First-principles data

At the optB88-vdW//rev-vdW-DF2 level, Al(CH3)2F(a) → Al(CH3)F(a) + CH3(a) on the rhodium (211) surface (remark: the same calculation in rev-vdW-DF2 missed its lab check) shows an activation energy from the adsorbed reactant of 0.00 eV and an apparent activation barrier, referenced to the gas-phase reactant of -2.28 eV.

According to rev-vdW-DF2, the reaction Ru(CH2CHCHCH2)(CO)3* → Ru(CO)3* + CH2CHCHCH2* on Ru(0001) precovered with 7.5 CO per nm² (1.59 nm² cell) (remark: this method missed its lab check on clean surfaces' barriers; the saddle has no imaginary mode on a rigid slab) has an activation energy from the adsorbed reactant of 1.42 eV and an apparent activation barrier, referenced to the gas-phase reactant of -1.72 eV.

At the RPBE//rev-vdW-DF2 level, the bond-breaking step HCOOH* → HCOO* + hydrogen adatom on iridium (111) with a preadsorbed CO density of 7.8 nm⁻² (cell cross-section 1.03 nm^2) (remark: the layer rearranges into a higher form than its reference, and a lower one may exist; the reactant is unbound in this method, so this means little) shows an activation energy from the adsorbed reactant of 0.51 eV.